First-principles data

Within r2SCAN, In-substituted ZnO (P63mc, Zn-site dopant fraction 6.25%, dopant concentration 2.6×10²¹ cm⁻³) (periodic array of neutral dopants, at the undoped r2SCAN lattice) (remark: not checked against measurements) is found to have a mean Δa/a$_{0}$ (free cell) of 0.880 %, a relative c-axis expansion expected on cell optimization of 0.964 %, a strain ⊥ c expected on cell optimisation of 0.838 %, a dopant-induced linear strain normalized to dopant density of 3.33 Å^3 and a calculated E$_{g}$(strained) − E$_{g}$(unstrained) for the dopant-induced lattice strain alone of -0.041 eV. Within r2SCAN, zinc-blende SiC (3C, F-43m) containing 4.5×10²⁰ Ga atoms/cm³ in place of 0.926% of the C atoms (periodic array of neutral dopants, at the undoped r2SCAN lattice) (remark: not checked against measurements) is found to have a mean Δa/a$_{0}$ (free cell) of 0.249 %, a dopant-induced linear strain normalized to dopant density of 5.56 Å^3 and a calculated E$_{g}$(strained) − E$_{g}$(unstrained) for the dopant-induced lattice strain alone of 0.005 eV. Ge-site-doped SiGe (F-43m) with 2.2×10²⁰ In atoms per cm³ (0.926% of that sublattice) (ordered alloy, periodic array of neutral dopants, at the undoped r2SCAN lattice) was studied in r2SCAN (remark: not checked against measurements), where its mean Δa/a$_{0}$ (free cell) equals 0.076 %, its dopant-induced linear strain normalized to dopant density equals 3.52 Å^3 and its calculated E$_{g}$(strained) − E$_{g}$(unstrained) for the dopant-induced lattice strain alone equals 0.004 eV. Within r2SCAN, germanium-doped P6₃mc ZnO with 1.39% substitution on the zinc sublattice (5.9×10²⁰ dopant atoms/cm³) (periodic array of neutral dopants, at the undoped r2SCAN lattice) (remark: not checked against measurements) is found to have a mean Δa/a$_{0}$ (free cell) of 0.144 %, a relative c-axis expansion expected on cell optimization of 0.218 %, a strain ⊥ c expected on cell optimisation of 0.107 %, a dopant-induced linear strain normalized to dopant density of 2.45 Å^3 and a calculated E$_{g}$(strained) − E$_{g}$(unstrained) for the dopant-induced lattice strain alone of -0.008 eV. Lu-substituted ZnO (P63mc, Zn-site dopant fraction 6.25%, dopant concentration 2.6×10²¹ cm⁻³) (periodic array of neutral dopants, at the undoped r2SCAN lattice) was studied in r2SCAN (remark: not checked against measurements), where its mean Δa/a$_{0}$ (free cell) equals 0.973 %, its relative c-axis expansion expected on cell optimization equals 0.529 %, its strain ⊥ c expected on cell optimisation equals 1.194 %, its dopant-induced linear strain normalized to dopant density equals 3.68 Å^3 and its calculated E$_{g}$(strained) − E$_{g}$(unstrained) for the dopant-induced lattice strain alone equals -0.035 eV. germanium (space group Fd-3m) with a substitutional tellurium concentration of 1.4×10²¹ atoms/cm³ (3.12 at.%) (periodic array of neutral dopants, at the undoped r2SCAN lattice) was studied in r2SCAN (remark: rough, as the carriers share unlike valleys), where its mean Δa/a$_{0}$ (free cell) equals 0.950 % and its dopant-induced linear strain normalized to dopant density equals 6.95 Å^3. Within r2SCAN, SnO2 (P42/mnm) with Ce on 3.12% of the Sn sites (8.6×10²⁰ cm⁻³) (periodic array of neutral dopants, at the undoped r2SCAN lattice) (remark: not checked against measurements) is found to have a mean Δa/a$_{0}$ (free cell) of 0.308 %, a relative c-axis expansion expected on cell optimization of 0.396 %, a strain ⊥ c expected on cell optimisation of 0.264 %, a dopant-induced linear strain normalized to dopant density of 3.57 Å^3 and a calculated E$_{g}$(strained) − E$_{g}$(unstrained) for the dopant-induced lattice strain alone of -0.111 eV. cubic SiC (3C, F-43m) with 3.7% of the silicon atoms replaced by tin (1.8×10²¹ cm⁻³) (periodic array of neutral dopants, at the undoped r2SCAN lattice) was studied in r2SCAN (remark: not checked against measurements), where its mean Δa/a$_{0}$ (free cell) equals 0.605 %, its dopant-induced linear strain normalized to dopant density equals 3.38 Å^3 and its calculated E$_{g}$(strained) − E$_{g}$(unstrained) for the dopant-induced lattice strain alone equals 0.012 eV. tin-doped P6₃mc GaN with 1.39% substitution on the gallium sublattice (6.1×10²⁰ dopant atoms/cm³) (periodic array of neutral dopants, at the undoped r2SCAN lattice) was studied in r2SCAN (remark: not checked against measurements), where its mean Δa/a$_{0}$ (free cell) equals 0.236 %, its relative c-axis expansion expected on cell optimization equals 0.285 %, its strain ⊥ c expected on cell optimisation equals 0.211 %, its dopant-induced linear strain normalized to dopant density equals 3.86 Å^3 and its calculated E$_{g}$(strained) − E$_{g}$(unstrained) for the dopant-induced lattice strain alone equals -0.050 eV. Within r2SCAN, Ge-site P-doped Si$_{3}$Ge (P-4m2, P/(P+Ge) = 3.12%, N_P = 3.8×10²⁰ cm⁻³) (ordered alloy, periodic array of neutral dopants, at the undoped r2SCAN lattice) (remark: not checked against measurements; rough, as the carriers share unlike valleys) is found to have a mean Δa/a$_{0}$ (free cell) of -0.098 %, a relative c-axis expansion expected on cell optimization of -0.014 %, a strain ⊥ c expected on cell optimisation of -0.140 %, a dopant-induced linear strain normalized to dopant density of -2.60 Å^3 and a calculated E$_{g}$(strained) − E$_{g}$(unstrained) for the dopant-induced lattice strain alone of -0.013 eV. heavily thallium-doped SiGe (F-43m, 1.5×10²¹ dopant atoms/cm³ on 6.25% of the germanium sites) (ordered alloy, periodic array of neutral dopants, at the undoped r2SCAN lattice) was studied in r2SCAN (remark: not checked against measurements), where its mean Δa/a$_{0}$ (free cell) equals 0.548 %, its dopant-induced linear strain normalized to dopant density equals 3.74 Å^3 and its calculated E$_{g}$(strained) − E$_{g}$(unstrained) for the dopant-induced lattice strain alone equals 0.025 eV. heavily sulfur-doped InAs (F-43m, 1.1×10²¹ dopant atoms/cm³ on 6.25% of the arsenic sites) (periodic array of neutral dopants, at the undoped r2SCAN+rVV10 lattice) was studied in r2SCAN (remark: not checked against measurements; rough, as the carriers share unlike valleys), where its mean Δa/a$_{0}$ (free cell) equals 0.182 %, its dopant-induced linear strain normalized to dopant density equals 1.64 Å^3 and its calculated E$_{g}$(strained) − E$_{g}$(unstrained) for the dopant-induced lattice strain alone equals -0.030 eV. Within r2SCAN, In-site-doped InAs (F-43m) with 5.6×10²⁰ Ge atoms per cm³ (3.12% of that sublattice) (periodic array of neutral dopants, at the undoped r2SCAN+rVV10 lattice) (remark: not checked against measurements; rough, as the carriers share unlike valleys) is found to have a mean Δa/a$_{0}$ (free cell) of -0.049 %, a dopant-induced linear strain normalized to dopant density of -0.89 Å^3 and a calculated E$_{g}$(strained) − E$_{g}$(unstrained) for the dopant-induced lattice strain alone of 0.008 eV. Within r2SCAN+rVV10, WS$_{2}$ (2H polytype, P63/mmc) containing 5.7×10²⁰ N atoms per cm³ on 1.56% of its S lattice sites (bulk layered crystal, periodic array of neutral dopants, at the undoped r2SCAN+rVV10 lattice) (remark: not checked against measurements) is found to have a mean Δa/a$_{0}$ (free cell) of -0.184 %, a relative c-axis expansion expected on cell optimization of -0.423 %, a strain ⊥ c expected on cell optimisation of -0.064 %, a dopant-induced linear strain normalized to dopant density of -3.20 Å^3 and a calculated E$_{g}$(strained) − E$_{g}$(unstrained) for the dopant-induced lattice strain alone of -0.021 eV. R3m-structured InGaZnO$_{4}$ with 7.7×10²⁰ Hf atoms per cubic centimeter in place of 6.25% of its Ga atoms (crystal with Ga and Zn in separate layers, periodic array of neutral dopants, at the undoped r2SCAN lattice) was studied in r2SCAN (remark: not checked against measurements), where its mean Δa/a$_{0}$ (free cell) equals 0.323 %, its relative c-axis expansion expected on cell optimization equals 0.311 %, its strain ⊥ c expected on cell optimisation equals 0.329 %, its dopant-induced linear strain normalized to dopant density equals 4.22 Å^3 and its calculated E$_{g}$(strained) − E$_{g}$(unstrained) for the dopant-induced lattice strain alone equals -0.037 eV. Within r2SCAN, heavily gallium-doped SiGe (F-43m, 1.5×10²¹ dopant atoms/cm³ on 6.25% of the silicon sites) (ordered alloy, periodic array of neutral dopants, at the undoped r2SCAN lattice) (remark: not checked against measurements) is found to have a mean Δa/a$_{0}$ (free cell) of 0.123 %, a dopant-induced linear strain normalized to dopant density of 0.84 Å^3 and a calculated E$_{g}$(strained) − E$_{g}$(unstrained) for the dopant-induced lattice strain alone of 0.006 eV. SiGe (F-43m) with Sn on 6.25% of the Si sites (1.5×10²¹ cm⁻³) (ordered alloy, periodic array of neutral dopants, at the undoped r2SCAN lattice) was studied in r2SCAN (remark: not checked against measurements), where its mean Δa/a$_{0}$ (free cell) equals 0.608 %, its dopant-induced linear strain normalized to dopant density equals 4.15 Å^3 and its calculated E$_{g}$(strained) − E$_{g}$(unstrained) for the dopant-induced lattice strain alone equals 0.028 eV. As-site-doped InAs (F-43m) with 5.6×10²⁰ Bi atoms per cm³ (3.12% of that sublattice) (periodic array of neutral dopants, at the undoped r2SCAN+rVV10 lattice) was studied in r2SCAN (remark: not checked against measurements), where its mean Δa/a$_{0}$ (free cell) equals 0.314 %, its dopant-induced linear strain normalized to dopant density equals 5.65 Å^3 and its calculated E$_{g}$(strained) − E$_{g}$(unstrained) for the dopant-induced lattice strain alone equals -0.052 eV. Within r2SCAN, germanium-doped P6₃mc GaN with 2.08% substitution on the nitrogen sublattice (9.2×10²⁰ dopant atoms/cm³) (periodic array of neutral dopants, at the undoped r2SCAN lattice) (remark: not checked against measurements) is found to have a mean Δa/a$_{0}$ (free cell) of 0.543 %, a relative c-axis expansion expected on cell optimization of 0.718 %, a strain ⊥ c expected on cell optimisation of 0.456 %, a dopant-induced linear strain normalized to dopant density of 5.94 Å^3 and a calculated E$_{g}$(strained) − E$_{g}$(unstrained) for the dopant-induced lattice strain alone of -0.118 eV. Within r2SCAN, R3m InGaZnO$_{4}$ with 25% of the Ga atoms replaced by Sn (3.1×10²¹ cm⁻³) (crystal with Ga and Zn in separate layers, periodic array of neutral dopants, at the undoped r2SCAN lattice) (remark: not checked against measurements) is found to have a mean Δa/a$_{0}$ (free cell) of 1.233 %, a relative c-axis expansion expected on cell optimization of 0.790 %, a strain ⊥ c expected on cell optimisation of 1.454 %, a dopant-induced linear strain normalized to dopant density of 4.02 Å^3 and a calculated E$_{g}$(strained) − E$_{g}$(unstrained) for the dopant-induced lattice strain alone of -0.131 eV. Within r2SCAN+rVV10, hexagonal MoS$_{2}$ (2H, P63/mmc) with 12.5% Re occupancy of the Mo site (2.3×10²¹ Re atoms/cm³) (bulk layered crystal, periodic array of neutral dopants, at the undoped r2SCAN+rVV10 lattice) (remark: not checked against measurements; rough, as the carriers share unlike valleys) is found to have a mean Δa/a$_{0}$ (free cell) of -0.102 %, a relative c-axis expansion expected on cell optimization of -0.521 %, a strain ⊥ c expected on cell optimisation of 0.108 %, a dopant-induced linear strain normalized to dopant density of -0.44 Å^3 and a calculated E$_{g}$(strained) − E$_{g}$(unstrained) for the dopant-induced lattice strain alone of -0.030 eV. P42/mnm SnO$_{2}$ with [P_Sn] = 1.7×10²¹ cm⁻³ (6.25% of Sn sites) (periodic array of neutral dopants, at the undoped r2SCAN lattice) was studied in r2SCAN (remark: not checked against measurements), where its mean Δa/a$_{0}$ (free cell) equals -0.478 %, its relative c-axis expansion expected on cell optimization equals -0.647 %, its strain ⊥ c expected on cell optimisation equals -0.393 %, its dopant-induced linear strain normalized to dopant density equals -2.77 Å^3 and its calculated E$_{g}$(strained) − E$_{g}$(unstrained) for the dopant-induced lattice strain alone equals 0.173 eV. Within r2SCAN, Si-site-doped SiGe (F-43m) with 2.2×10²⁰ P atoms per cm³ (0.926% of that sublattice) (ordered alloy, periodic array of neutral dopants, at the undoped r2SCAN lattice) (remark: not checked against measurements) is found to have a mean Δa/a$_{0}$ (free cell) of -0.025 %, a dopant-induced linear strain normalized to dopant density of -1.15 Å^3 and a calculated E$_{g}$(strained) − E$_{g}$(unstrained) for the dopant-induced lattice strain alone of -0.001 eV. As-site-doped GaAs (F-43m) with 6.9×10²⁰ C atoms per cm³ (3.12% of that sublattice) (periodic array of neutral dopants, at the undoped r2SCAN lattice) was studied in r2SCAN, where its mean Δa/a$_{0}$ (free cell) equals -0.617 % and its dopant-induced linear strain normalized to dopant density equals -8.99 Å^3. Within r2SCAN, zinc-blende SiC (3C, F-43m) containing 4.5×10²⁰ Al atoms/cm³ in place of 0.926% of the C atoms (periodic array of neutral dopants, at the undoped r2SCAN lattice) (remark: not checked against measurements) is found to have a mean Δa/a$_{0}$ (free cell) of 0.276 %, a dopant-induced linear strain normalized to dopant density of 6.15 Å^3 and a calculated E$_{g}$(strained) − E$_{g}$(unstrained) for the dopant-induced lattice strain alone of 0.005 eV. Within r2SCAN, 3C-SiC (F-43m) with Bi on 3.7% of the Si sites (1.8×10²¹ cm⁻³) (periodic array of neutral dopants, at the undoped r2SCAN lattice) (remark: not checked against measurements) is found to have a mean Δa/a$_{0}$ (free cell) of 0.757 %, a dopant-induced linear strain normalized to dopant density of 4.23 Å^3 and a calculated E$_{g}$(strained) − E$_{g}$(unstrained) for the dopant-induced lattice strain alone of 0.015 eV. Within r2SCAN, aluminum-doped 4H-SiC (P6_3mc) containing 1.0×10²¹ cm⁻³ of substitutional Al_C (2.08% of that sublattice) (periodic array of neutral dopants, site beside 4 Si (hexagonal), at the undoped r2SCAN lattice, site symmetry 3m) (remark: not checked against measurements; another form is close in energy, and other methods may prefer it) is found to have a mean Δa/a$_{0}$ (free cell) of 0.631 %, a relative c-axis expansion expected on cell optimization of 0.773 %, a strain ⊥ c expected on cell optimisation of 0.560 %, a dopant-induced linear strain normalized to dopant density of 6.26 Å^3 and a calculated E$_{g}$(strained) − E$_{g}$(unstrained) for the dopant-induced lattice strain alone of -0.010 eV. nitrogen-doped Si$_{3}$Ge (P-4m2) containing 7.5×10²⁰ cm⁻³ of substitutional N_Ge (6.25% of that sublattice) (ordered alloy, periodic array of neutral dopants, at the undoped r2SCAN lattice, site symmetry m) was studied in r2SCAN (remark: not checked against measurements; another form is close in energy, and other methods may prefer it), where its mean Δa/a$_{0}$ (free cell) equals -0.523 %, its relative c-axis expansion expected on cell optimization equals -0.524 %, its strain ⊥ c expected on cell optimisation equals -0.522 %, its dopant-induced linear strain normalized to dopant density equals -6.93 Å^3 and its calculated E$_{g}$(strained) − E$_{g}$(unstrained) for the dopant-induced lattice strain alone equals -0.035 eV. Within r2SCAN, heavily boron-doped InAs (F-43m, 1.1×10²¹ dopant atoms/cm³ on 6.25% of the indium sites) (periodic array of neutral dopants, at the undoped r2SCAN+rVV10 lattice) (remark: not checked against measurements) is found to have a mean Δa/a$_{0}$ (free cell) of -1.315 %, a dopant-induced linear strain normalized to dopant density of -11.83 Å^3 and a calculated E$_{g}$(strained) − E$_{g}$(unstrained) for the dopant-induced lattice strain alone of 0.217 eV. Within r2SCAN, 3C-SiC (F-43m) with Te on 0.926% of the C sites (4.5×10²⁰ cm⁻³) (periodic array of neutral dopants, at the undoped r2SCAN lattice) (remark: not checked against measurements) is found to have a mean Δa/a$_{0}$ (free cell) of 0.298 %, a dopant-induced linear strain normalized to dopant density of 6.66 Å^3 and a calculated E$_{g}$(strained) − E$_{g}$(unstrained) for the dopant-induced lattice strain alone of 0.006 eV. Within r2SCAN, As-site-doped GaAs (F-43m) with 6.9×10²⁰ Ge atoms per cm³ (3.12% of that sublattice) (periodic array of neutral dopants, at the undoped r2SCAN lattice) is found to have a mean Δa/a$_{0}$ (free cell) of 0.023 % and a dopant-induced linear strain normalized to dopant density of 0.34 Å^3. Within r2SCAN, Sb-doped SnO$_{2}$ (P42/mnm, 3.12% of Sn sites substituted, 8.6×10²⁰ cm⁻³) (periodic array of neutral dopants, at the undoped r2SCAN lattice) (remark: not checked against measurements) is found to have a mean Δa/a$_{0}$ (free cell) of 0.140 %, a relative c-axis expansion expected on cell optimization of 0.185 %, a strain ⊥ c expected on cell optimisation of 0.117 %, a dopant-induced linear strain normalized to dopant density of 1.62 Å^3 and a calculated E$_{g}$(strained) − E$_{g}$(unstrained) for the dopant-induced lattice strain alone of -0.050 eV.